crystal; space group; case; method; remark; result; experimental value
intermetallic UPdSn; P6/mmm, hexagonal; -; PET-OMat-S (machine-learned potential); -; formation energy from the elements -0.22 eV atom⁻¹; -
Pd9AlSn2; P4/mmm; -; r²SCAN; -; "density 10.85 g/cc; average distance from each atom to its closest neighbor 2.768 Å; lattice constant a 3.976 Å; unit cell dimension c 11.83 Å; average Pd-site bond length (12 nearest neighbors) 2.804 Å"; -
molybdenum manganese gallium carbide (Mo3MnGa2C2); P3m1, trigonal; -; PET-OMat-S (machine-learned potential); -; atomic volume 12.9 Å3/atom; -
strontium calcium sulfide (Sr3CaS4); P4/mmm, tetragonal; -; GGA-PBEsol; doubtful; electron band mass 0.41 mₑ; -
CuK2C2O6; Fdd2, orthorhombic; at 3 GPa; AM05; -; largest atomic spin magnetic moment 0.528 μB; -
lead mercury selenide (Pb3HgSe4); P4/mmm, tetragonal; -; GFN1-xTB (tight binding); -; lowest Γ-point phonon frequency excluding acoustic modes (imaginary reported as negative) 31.40 cm^-1; -
Fe2Cu2Sr3O5S2; I4/mmm, tetragonal; -; GGA-PBEsol; -; "DOS within ~0.4 eV of E_F 0.326 states/eV per atom; spin polarization around the Fermi energy -28.26 %; largest atomic spin magnetic moment 3.024 μB"; -
Fe3Ru5; P2/m; -; MACE-MPA-0 (machine-learned potential); -; compression modulus 221 GPa; -
cubic barium calcium tungstate; -; -; GGA-PBEsol; -; "VRH shear modulus G 67.26 GPa; isotropic Young's modulus in the Voigt–Reuss–Hill (VRH) scheme 171.0 GPa; elastic constant C11 250.7 GPa; elastic constant C12 61.72 GPa; elastic constant C44 53.43 GPa"; -
Ba2SrBr6; P-62m; -; SevenNet-l3i5 (machine-learned potential); -; compression modulus 30 GPa; -
CoPt2Cu2Al; Fmm2; at 3 GPa; GGA-PBEsol; -; "longest Pt bond length in the first coordination shell 2.905 Å; (V − V_0)/V_0 -1.598 %"; -
bismuth selenide (Bi3Se4); R-3m, rhombohedral; -3% biaxial strain in the (0001) plane; rev-vdW-DF2; -; "DOS within ~0.2 eV of E_F 0.496 states/eV per atom; half-trace of the in-plane stress tensor (compression negative) -1.395 GPa"; -
ferberite (iron tungstate); P2/c, monoclinic; +0.75% biaxial strain in the (001) plane; GGA-PBEsol; -; "589 nm reflectivity 28.59 %; RI at 589 nm 3.151; extinction coefficient k at 589 nm 0.647; RI at 193 nm 1.738; extinction coefficient k at 193 nm 1.391"; unstrained FeWO4 (ferberite, P2/c): refractive index 2.4 (at 671 nm)
intermetallic IrNiCu2; C2/m, monoclinic; +2% biaxial strain in the (100) plane; HSE; -; atomic volume 12.5 Å3/atom; -
intermetallic TiNbMo5; Fmm2, orthorhombic; +0.5% uniaxial strain along [010]; GGA-PBEsol; -; atomic volume 15.7 Å3/atom; -
AgInSiSe4; I-4; -; HSE; -; formation energy from the elements -0.54 eV atom⁻¹; -
orthorhombic cesium lead bromide; -; -; WC; -; electron band mass 0.68 mₑ; -
Ti3Co2Au3; P-62m; -; MACE-MPA-0 (machine-learned potential); -; "VRH shear modulus G 53.93 GPa; isotropic Young's modulus in the Voigt–Reuss–Hill (VRH) scheme 144.8 GPa; elastic constant C11 254.7 GPa; elastic constant C12 130.2 GPa; elastic constant C13 112.3 GPa; elastic constant C33 186.3 GPa"; -
B19 RhMo; -; -1% biaxial strain in the (100) plane; SevenNet-0 (machine-learned potential); -; "E_strain 3.633 meV per atom; half-trace of the in-plane stress tensor (compression negative) -3.983 GPa"; -
calcium borophosphate; P3_121, trigonal; -; mTASK; -; calculated E_g 8.59 eV; -
intermetallic Fe2Co5Ni5; C2/m, monoclinic; -1% biaxial strain in the (010) plane; PBEsol+DMFT; -; "max. long-lived d moment (PM state) 2.143 μB; highest instantaneous on-site magnetic moment of the d electrons 2.530 μB"; -
Pu4As3P; Pm-3m, cubic; +1% biaxial strain in the (001) plane; GGA-PBEsol; -; "density 10.74 g/cc; average distance from each atom to its closest neighbor 2.856 Å; shortest As–neighbor distance in the first coordination shell 2.856 Å; longest As bond length in the first coordination shell 2.888 Å; ε_⊥ (normal to the (001) plane) -0.112 %"; -
L10 iron palladium; -; -; MACE-MPA-0 (machine-learned potential); -; relative energy E_rel vs. the CsCl-type polymorph -110.2 meV per atom; -
intermetallic Nb6Pt7; R-3m, rhombohedral; -; r²SCAN; -; atomic volume 16.7 Å3/atom; -